Simulation summary

| Compound | Symmetry | Case | Theory | Remark | net magnetic moment μ [Bohr magnetons per atom] |
|---|---|---|---|---|---|
| Cs2SrFeO6 | Fm-3m | - | r2SCAN | not the ground state; doubtful | 0.00 |
| V3Ba2O9 | P2_1 | +1.5% strain applied along the [001] axis | HSEsol | - | 0.07 |
| HfVSi2O7 | C2 | at 1.5 GPa | WC | - | 0.27 |
| SnFe5 | P-3m1 | - | LDA | - | 1.95 |
| NiCoPdPt | Imma | - | r2SCAN | - | 0.94 |
| Ga2MnS2Se2 | P1 | - | r²SCAN+rVV10 | - | 0.71 |
| CuPtNd2 | Amm2 | - | HISS | - | 1.72 |
| L12 Pd3V | - | (111) in-plane biaxial strain of +2.4%, no out-of-plane cell relaxation | PBEsol | not the ground state | 0.31 |